Computed values

HSE06 predicts that VIr2Zn in P4/mmm, no. 123 (at 4 GPa) has an average DOS within approximately ±0.2 eV of the Fermi level of 0.489 states/eV per atom and a mean carrier speed at the Fermi energy of 6.126 10⁵ m/s.

LAK predicts that Sn2Ge3C in P3m1, no. 156 (+2.4% biaxial strain in the (10-10) plane) has an average DOS within approximately ±0.2 eV of the Fermi level of 0.092 states/eV per atom.

PBEsol gives ZrMoZn6 in P4/mmm, no. 123 an average DOS within approximately ±0.2 eV of the Fermi level of 0.651 states/eV per atom, a GH of 29.62 GPa, an aggregate Young's modulus Y (VRH) of 81.99 GPa, a C11 of 168.8 GPa, a C12 of 109.9 GPa and a C13 of 94.15 GPa.

WC gives TiVN in P4/nmm an average DOS within approximately ±0.2 eV of the Fermi level of 0.477 states/eV per atom.

PBEsol+SOC gives Gd2B in R-3m, no. 166 an average DOS within approximately ±0.2 eV of the Fermi level of 1.479 states/eV per atom, a largest local spin magnetic moment μ_spin of 6.912 μ_B and a magnitude of the largest atomic orbital magnetic moment of 0.030 μ_B.

r2SCAN predicts that CdAgBi in P63mc has an average DOS within approximately ±0.2 eV of the Fermi level of 0.356 states/eV per atom.

HSE12s predicts that TaZrWSi6 in Fmm2 has an average DOS within approximately ±0.2 eV of the Fermi level of 0.178 states/eV per atom.

r2SCAN gives Hf3Si2 in P4/mbm, no. 127 (-1% biaxial strain in the (001) plane) an average DOS within approximately ±0.2 eV of the Fermi level of 0.610 states/eV per atom, a strain energy of 3.509 meV/atom and an avg. in-plane stress (+ = tension) of -3.210 GPa.